At the r2SCAN on HSE06 geometries level, the Al-N pair (AlSi–NO) in zircon-type hafnium(IV) silicate (charge +1, spin 1/2, about C1 symmetry, nucleus: Hf with 7 O at 2.01 to 2.43 Å and 1 N at 2.15 Å, 2.15 Å from the atom with the most spin) (remark: this charge is never the stable one; the isotropic part lacks core polarization) shows a ¹⁷⁷Hf Fermi contact hyperfine interaction of -16.3 MHz and an axial part (A∥ − A_iso)/2 of the ¹⁷⁷Hf hyperfine tensor of -0.73 MHz.

At the PBEsol on HSE06 geometries level, a vanadium-for-Hf substitution in monoclinic hafnium(IV) oxide (charge +2, spin 1/2, about C1 symmetry, nucleus: Hf with 7 O at 2.02 to 2.25 Å, 2.2 Å from the atom with the most spin) (remark: hardly checked against measurements for such a metal; a lower, rearranged state exists; the isotropic part lacks core polarization) shows a ¹⁷⁷Hf Fermi contact hyperfine interaction of -10.5 MHz and an axial part (A∥ − A_iso)/2 of the ¹⁷⁷Hf hyperfine tensor of -0.53 MHz.